Task: estimate the LAK on r2SCAN geometries result for a Ga atom (bonded to 4 O; 3.99 Å from the defect) at interstitial H (charge +1; as a hydroxyl; nearest metals Ga at 2.4 Å, Ga at 2.6 Å, Zn at 2.7 Å, Zn at 2.9 Å and In at 3.2 Å) in amorphous InGaZnO4 of low density (4.75 g/cm³) (remark: such values missed their lab check; a learned potential made the glass; the sign means little, as η is near 1).
Answer: ⁷¹Ga quadrupolar coupling constant C_Q 13.6 MHz

Q: What does LAK on r2SCAN geometries give for a Ga atom (bonded to 5 O; to 4 O without the defect; 3.79 Å from the defect) at an O vacancy holding one H (charge -1; as H on metal; the missing O was bonded to 1 In and 2 Ga; nearest metals In at 1.5 Å, Ga at 1.7 Å, Ga at 2.7 Å, Ga at 3.5 Å and In at 3.7 Å) in amorphous oxide of In and Ga in the atomic ratio 1:1 (remark: such values missed their lab check; a learned potential made the glass; metals trap two of the electrons, and in HSE06 such forms are almost never as stable as charge +1)?
A: The ⁷¹Ga quadrupolar coupling constant C_Q is -10.0 MHz.

Q: What does r²SCAN give for a Ga atom (bonded to 5 O at 1.88 to 1.98 Å) in amorphous In-Ga oxide (In:Ga = 1:5) (defect-free, quenched sample 1) (remark: such values missed their lab check; a learned potential made the glass)?
A: The ⁷¹Ga quadrupolar coupling constant C_Q is -16.4 MHz and the EFG asymmetry parameter η is 0.64.

Task: estimate the HSE06 on r2SCAN geometries result for a Ga atom (bonded to 4 O; 3.78 Å from the defect) at interstitial H (charge +1; as a hydroxyl; nearest metals Zn at 2.3 Å, In at 2.6 Å, In at 2.7 Å, In at 2.7 Å and Zn at 3.0 Å) in amorphous In-Ga-Zn oxide (In:Ga:Zn = 5:1:3) (remark: such values missed their lab check; a learned potential made the glass).
Answer: ⁷¹Ga quadrupolar coupling constant C_Q 13.2 MHz

Task: estimate the r²SCAN result for a Ga atom (bonded to 4 O at 1.79 to 1.88 Å) in amorphous InGaZnO_x (In/Ga/Zn molar ratio 2/1/1) (no defects, quench #7) (remark: such values missed their lab check; a learned potential made the glass).
Answer: ⁷¹Ga quadrupolar coupling constant C_Q -13.2 MHz and EFG asymmetry parameter η 0.87

Q: What does r2SCAN with semicore states give for a Ga atom (bonded to 4 O at 1.82 to 1.87 Å) in amorphous InGaZnO_x (In/Ga/Zn molar ratio 2/2/1) (no defects, quench #3) (remark: such values missed their lab check; a learned potential made the glass)?
A: The ⁷¹Ga quadrupolar coupling constant C_Q is -13.7 MHz.

Q: What does LAK on r2SCAN geometries give for a Ga atom (bonded to 5 O; 2.66 Å from the defect) at interstitial H (charge -1; as a hydroxyl; nearest metals Ga at 2.2 Å, Ga at 2.7 Å, Ga at 3.0 Å, Ga at 3.2 Å and Ga at 3.3 Å) in Ga₂O₃ (amorphous) (remark: such values missed their lab check; a learned potential made the glass; metals trap two of the electrons, and in HSE06 such forms are almost never as stable as charge +1; includes a lasting rearrangement of the glass)?
A: The ⁷¹Ga quadrupolar coupling constant C_Q is 17.1 MHz.

Task: estimate the LAK on r2SCAN geometries result for a Ga atom (bonded to 4 O; 3.65 Å from the defect) at an O vacancy (charge +2; the missing O was bonded to 1 Ga and 2 Zn; nearest metals Zn at 2.1 Å, Ga at 2.5 Å, Zn at 2.5 Å, Ga at 2.6 Å and Ga at 3.7 Å) in amorphous oxide of Ga and Zn in the atomic ratio 1:2 (remark: such values missed their lab check; a learned potential made the glass).
Answer: ⁷¹Ga quadrupolar coupling constant C_Q 13.5 MHz